Simulation summary

compound  symmetry  method  remark  bulk modulus [GPa]
monoclinic Ga4S3SeTe2  Cm  DFT-r2SCAN  -  30
tetragonal MoRh8  I4/mmm  MACE-MPA-0 (machine-learned potential)  -  276
Ta4V4Fe3Co  P4/nbm  MACE-MPA-0 (machine-learned potential)  -  169
tetragonal Mg2Rh2Zn  P4/mbm  PET-OMat-S (machine-learned potential)  -  98
TiAlN  I-4m2  PET-MAD-S 1.6 (machine-learned potential)  -  161
MgHg7S2Te6  Pm  PET-OMat-S (machine-learned potential)  -  28
cubic CaF6In  Fm-3m  PET-MAD-S 1.6 (machine-learned potential)  -  56
Sr2RuGa  R3m  DFT-PBEsol  -  27
BaSrMgS2I2  I4mm  MACE-MPA-0 (machine-learned potential)  -  33
Li4Sr2AsPH2  Amm2  PET-OMAD-S (machine-learned potential)  -  39
tetragonal FeInSc2  P4/mmm  PET-OMat-S (machine-learned potential)  -  82
rhombohedral K2P2Rb2Zn  R3m  PET-MAD-S 1.6 (machine-learned potential)  -  18
BaSrCuAsO  Pm  MACE-MPA-0 (machine-learned potential)  -  52
SrCa2LaIr  P4/mmm  PET-OMat-S (machine-learned potential)  -  33
monoclinic La2NiO6Ti  P21/c  DFT-PBEsol  -  170
monoclinic CdMg4O6Zn  Cm  MACE-MPA-0+D3(BJ) (machine-learned potential)  -  121
tetragonal PtRh2Sc  P4/mmm  DFT-HSE06  -  214
Ti6Bi2P  P-62m  DFT-PBEsol  -  118
tetragonal CaO2Y2  I4/mmm  SevenNet-0 (machine-learned potential)  doubtful: it relaxed to a cell whose proportions differ from the given one's by over 8%  45
monoclinic AuSe3SrY  P21/m  DFT-PBEsol  -  49
tetragonal Co4Hf5Nb2V  I4/mmm  SevenNet-0 (machine-learned potential)  -  155
monoclinic CaClInO2  C2/m  DFT-PBEsol  -  50
orthorhombic ordered In0.25Al0.75P  Pmm2  GFN1-xTB (tight binding)  -  70
cubic BiGaZn  F-43m  DFT-PBEsol  -  54